* Y₃GaN (space group Pm3̄m): r2SCAN meta-GGA energy of formation -1.12 eV per atom
* Ca2PdTiO6 (space group P21/c): QSGW computed band gap 2.31 eV